Computed values

Sc7CBr12(11-20) surface in R3, #146, Br termination above Br and Br; r²SCAN+rVV10; average surface energy 0.26 J/m2; mean surface stress (fxx + fyy)/2 (tension positive) 0.0 N/m
CdZn2Te3 in Cc, #9, point defect N_Te, Wyckoff position 4a (0.11, 0.42, 0.37); hybrid DFT (HSE06); (0/−) thermodynamic transition level above the valence band edge 0.06 eV; (0/−) thermodynamic transition level below the conduction band edge 1.96 eV
AlN, platinum interstitial migration, wurtzite, q=0; RPA+ on HSE06's orbitals (remark: r2SCAN's value in the smaller cell, where this and the later corrections are taken, differs from the larger cell's by 0.23 eV; this method missed its lab check); migration barrier in the (0 0 1) plane 1.38 eV
NaDySe2 in R-3m, Zr on Dy's site; hybrid DFT (HSE06) (remark: further charges may be stable; 4f levels left out); (+/0) thermodynamic transition level above the valence band edge 2.08 eV; (+/0) thermodynamic transition level below the conduction band edge 0.53 eV
Bi3SbSe3(10-1) surface in P21/m, #11, Bi termination above Sb; r²SCAN+rVV10; surface energy σ 0.26 J/m2
RhO2 in P42/mnm, (110) surface, ending in O over Rh2O2; DFT (r2SCAN); isotropic surface stress f (tensile positive) 1.0 N/m
WO3 in P21/c, #14, point defect Na_i; r²SCAN with HSE06 band edges; (+/0) thermodynamic transition level below the conduction band edge 0.02 eV
AcCl3(11-20) surface in P63/m, #176, Cl termination above Cl; r²SCAN+rVV10; Cl surface-atom displacement along the outward normal, referenced to the slab center -0.08 Å